crystal & space group & functional & result \\
\hline
ZnNi8Co3(PO4)8 & P1 & r2SCAN+U & V/N 10.9 Å^3/atom \\
rhombohedral Al$_{9}$Co$_{8}$Ti$_{13}$(0001) & R3m & r2SCAN & specific surface energy 2.24 J m⁻² \\
monoclinic AlGa$_{3}$Zr$_{3}$ & C2/m & r2SCAN & V/N 18.6 Å^3/atom \\
Sc4ZrN4 & R-3m & r2SCANh & theoretical density 4.64 g/cm^3; energy relative to competing phases 57 meV atom⁻¹ \\